Calculated properties

| Formula | Symmetry | Functional | Result |
|---|---|---|---|
| hexagonal CsYO₂ | P6₃/mmc | r²SCANh | calculated minimum direct band gap 4.37 eV; bandgap calculated with spin–orbit coupling (SOC) 4.11 eV; ρ 5.74 g/cc; signed distance to the hull of all other phases (positive above) -43 meV/atom |
| monoclinic Zn₃Al₂S₆ | C2 | hybrid DFT (HSE06) | calculated minimum direct band gap 3.86 eV |
| tetragonal CuHg₂BS₄ | I-4 | DFT (r2SCAN) | calculated minimum direct band gap 0.44 eV |
| tetragonal GdV₂O₄ | I4₁/amd | hybrid DFT (HSE06) | calculated minimum direct band gap 1.49 eV; ρ 6.70 g/cc; signed distance to the hull of all other phases (positive above) 64 meV/atom |
| orthorhombic Li₂VF₄ | Imma | hybrid DFT (HSE06) | calculated minimum direct band gap 4.61 eV |
| triclinic K₂GeSe₃ | P-1 | hybrid DFT (HSE06) | calculated minimum direct band gap 2.76 eV |
| Ba4Ta2O9 | P-62m | r²SCANh | calculated minimum direct band gap 4.81 eV; bandgap calculated with spin–orbit coupling (SOC) 4.77 eV; ρ 6.76 g/cc; signed distance to the hull of all other phases (positive above) 21 meV/atom |
| AcBiO3 | P21/c | r²SCANh | calculated minimum direct band gap 3.04 eV; bandgap calculated with spin–orbit coupling (SOC) 2.74 eV; ρ 9.28 g/cc; signed distance to the hull of all other phases (positive above) 54 meV/atom |